Computed values

Tc₃Np₂Ge₄ (P2₁/c) by DFT-r2SCAN → absolute local spin moment on Np including SOC 3.30 Bohr magnetons, net spin magnetisation including spin-orbit coupling 6.33 μB per formula unit